First-principles data

According to HSE06 ΔSCF on r2SCAN geometries, interstitial Ir in α-GaN (charge -1, atom: Ga with 2 N at 1.86 to 1.90 Å and 1 Ir at 2.19 Å, 2.2 Å from the defect) (remark: such values missed their lab check, which had only other elements) has a core-level Ga 2p binding-energy shift (relative to the perfect crystal) of -0.43 eV.
At the harmonic transition-state theory on rev-vdW-DF2 level, the reaction SiH3CH3* → CH3* + SiH3* on Si-terminated IrSi(011) (axes b < a < c) precovered with 8.9 CH3 per nm² (1.57 nm² cell) (remark: this method missed its lab check on clean surfaces' barriers; the layer has a lower arrangement that the search missed; the barrier may be too high, as the path starts above the reactants' lowest state; counts from the reactant's rearranged layer; the top may be too high, as its layer is in a higher form than the reactant's; the barrier may be too low, as DFT didn't follow the whole path) shows a log10 of the backward rate constant in s⁻¹ (300 °C, per site at unit coverages) of -6.6 and a log10 of the reaction probability per collision from the gas (300 °C, if the layer doesn't block it) of -25.3.
At the PBEsol on r2SCAN geometries level, tin in place of an ruthenium atom in amorphous Ru46W28N26 (mean over sites) (remark: not checked against measurements; a learned potential made the glass; only 2 sites gave a value) shows a substitution energy (against bulk Sn and bulk Ru) of 0.02 eV.
According to rev-vdW-DF2, the saddle-point configuration for an inward H hop at the Mo(100) surface (the most weakly bound atom of an adsorbed layer of 15.1 H atoms/nm² (12 per cell), with the others left on the surface, between its most stable site on the surface and that up to 2.15 Å deep) has a vibrational frequency of H in the fixed host (lower of two modes across the path) of 1680 cm⁻¹ and a vibrational frequency of H in the fixed host (higher of two modes across the path) of 1853 cm⁻¹.
At the HSE06 ΔSCF on r2SCAN geometries level, a metal with a share of the trapped electrons at an O vacancy (charge 0) in amorphous In2O3 (remark: not checked against measurements; a learned potential made the glass; most sites may ionize in a larger cell; some sites aren't minima in HSE06; some sites include a lasting rearrangement of the glass) shows a core-level In 3d binding-energy shift (relative to its element's mean in the defect-free film, mean over the 11 sites where it's bonded to 5 O) of -0.33 eV.
According to r2SCAN meta-GGA, Mg replacing Al in α-Al2O3 (charge -1, C3 symmetry, atom: the defect's Mg, with 6 O as neighbours) has a single-atom (Einstein) wavenumber (stiffest axis, with all other atoms held) of 451 cm-1, a single-atom (Einstein) wavenumber (middle axis, with all other atoms held) of 450 cm-1 and a single-atom (Einstein) wavenumber (softest axis, with all other atoms held) of 402 cm-1.
According to RPBE//r2SCAN+rVV10, the reaction O-GaEt2* + OH → O-GaEt(CH2CH2)* + H2O (hydrogen abstraction by a radical; following O-H* + GaEt3 → O-GaEt2* + C2H6; the grafted Ga is bonded to one O and one OH of the surface) on OH-terminated α-cristobalite SiO2(101) with 4.9 OH nm⁻² as single silanols (1.63 nm² cell) (remark: not checked against measurements; no saddle was found) has an overall barrier (largest rise from any state to a later one, desorption included) of 0.31 eV.
At the PBEsol on r2SCAN geometries level, Be replacing Al in OsAl (Pm-3m) (rich limits set by the pure elements or spontaneous vacancies, ignoring other compounds) (remark: not checked against measurements) shows a solution energy (Os-rich, Be from bulk Be) of 0.38 eV and a solution energy (Al-rich, Be from bulk Be) of 1.09 eV.
At the HSE06 hybrid DFT level, a regular Si-Si bond with added H and NH2 near the interface of nitrided SiO2 on Si(001) (1.2 Å into the Si from interface 1) (remark: one site in one model) shows a net spin moment (charge state 0) of 0.00 μB.
At the RPBE on r2SCAN geometries level, Li solute in Mo3Si (Pm-3n) (rich limits set by the pure elements or spontaneous vacancies, ignoring other compounds) (remark: not checked against measurements) shows an equilibrium activation energy of diffusion as an interstitial, from its most stable site (Mo-rich) of 4.70 eV and an equilibrium activation energy of diffusion as an interstitial, from its most stable site (Si-rich) of 4.73 eV.
At the harmonic transition-state theory on rev-vdW-DF2 level, the reaction AlCpI2* → AlCpI* + I* on Al-terminated Ni2Al3(10-11) (remark: this method missed its lab check on barriers; an adsorbate's ring lies on the surface, and has nearly left its metal) shows a log10 of the forward rate constant in s⁻¹ (200 °C) of 11.9, a log10 of the forward rate constant in s⁻¹ (300 °C) of 12.1 and a log10 of the forward rate constant in s⁻¹ (400 °C) of 12.3.
According to ωB97X-D3(BJ) (ωB97X-V for some structures), an intermediate in the gas-phase ligand-exchange reaction Co(CH2CHCH2)(CO)3 + TiCl4 → CoCl(CO)3 + Ti(CH2CHCH2)Cl3 (singlet, with both the old and the new bonds) has an entropy at 298 K and 1 bar relative to the separated reactants of -175.8 J/(mol K).